DFT results

| compound | system | method | remark | surface excess stress parallel to the cell edge of length 6.76 Å (positive values indicate tension) [N/m] | surface stress perpendicular to the 6.76 Å cell edge (tensile positive) [N/m] | magnitude of the shear component of the surface stress along the 6.76 Å axis [N/m] |
|---|---|---|---|---|---|---|
| unsupported 5-cation-layer ZrO₂ (1̄11) slab cleaved from the monoclinic P21/c phase | 6 H₂O adsorbed on each surface per 44 Å² cell | r2SCAN+rVV10 | not checked against measurements | 0.95 | 1.26 | 0.04 |